Crystal	Space group	System	Functional	Remark	Result
Zr4S2Se5Te	P3m1	O substituting for S (site 1 of 2), 1 in 6	r2SCAN+D3(BJ)	-	a-axis length 3.756 angstrom; unit-cell edge length c 24.68 angstrom; average bond length at the dopant site (3 nearest neighbors) 2.130 angstrom; relative change in volume per atom -1.193 %
orthorhombic BaSrCdPBi	No. 36	(100) face, 9.2-Å-thick slab	r²SCAN	-	calculated band gap 0.65 eV
hexagonal Nb2Cu3Al	No. 194	hafnium on the niobium site, on 1 of 12 sublattice sites	r²SCAN	-	a-axis length 4.968 angstrom; unit-cell edge length c 7.951 angstrom; average bond length at the dopant site (16 nearest neighbors) 2.940 angstrom; relative change in volume per atom 0.705 %
monoclinic HfTaS2Se2	No. 12	two-dimensional (2D) nanosheet, 1-layer	HSE06+D3(BJ)	doubtful: it includes the strain energy of another functional's geometry	formation enthalpy -1.16 eV atom⁻¹
hexagonal Mg4PtPdGe2	No. 187	-	r²SCAN	-	atomic volume 17.7 Å3/atom
tetragonal La2Sb	No. 129	(101) face, 12.3-Å-thick slab	r²SCAN	-	surface energy per unit area 0.97 J m⁻²
GaAl3BAs5	R3m	-	PET-OMAD-S+D3(BJ) (machine-learned potential)	-	elastic tensor component C44 33.87 GPa; Poisson's ratio from the Hill-averaged bulk and shear moduli 0.288; calculated Vickers hardness (empirical relation) 5.967 GPa; vL (polycrystal) 5.515 km s⁻¹; transverse sound velocity vt of the polycrystalline aggregate 3.011 km s⁻¹; ΘD (elastic) 365.7 K
tetragonal Y4Ir3Cu	No. 123	-	r²SCAN	-	a-axis length 3.396 angstrom; unit-cell edge length c 14.02 angstrom; theoretical density 10.22 g cm⁻³; avg. NN distance rNN 2.954 angstrom; mean interatomic distance between copper and its 14 nearest neighbouring atoms 3.197 angstrom
monoclinic Ta9VMo6	No. 8	near pair	MS-PBEl	doubtful: it includes the strain energy of another functional's geometry	pairwise interaction energy ΔE_int (positive = repulsive) -0.050 eV
hexagonal Co6ZrSi4	No. 187	neutral silicon monovacancy (6-fold site), 33 atoms/cell	HSE06	-	DOS within ~0.4 eV of EF 0.302 states/eV per atom; spin polarisation near the Fermi level 9.52 %; net spin magnetic moment per cell 16.93 Bohr magnetons; largest single-site spin moment (m_max) 1.893 Bohr magnetons
tetragonal Ti2Mo2Rh	No. 139	(110) face, 6.6-Å-thick slab	PBEsol	-	surface energy per unit area 2.71 J m⁻²
monoclinic Sr3V2O8 (strontium orthovanadate)	No. 5	(100) face, 13.1-Å-thick slab	PET-OMat-S (machine-learned potential)	-	surface energy per unit area 0.59 J m⁻²